First-principles data

MoCS (Cmc21) | r2SCAN-L | theoretical band gap 0.00 eV
trigonal Fe7GaAl4 (P-3m1) | mBEEF | theoretical band gap 0.00 eV